DFT results

We ran r²SCAN on a Si dangling bond (backed by two Si and one Ge) with N in place of the Si near the interface of HfO2/SiO2 on Si0.5Ge0.5(001) strained to Si (0.6 Å inside Si0.5Ge0.5 from interface 1, the top Si0.5Ge0.5 (001) surface capped by SiO2) (remark: one site in one model; one charge is only metastable; the same calculation in HSE06 missed its lab check) and found that its (-1/-2) charge transition level above the VBM of Si0.5Ge0.5 is 0.55 eV.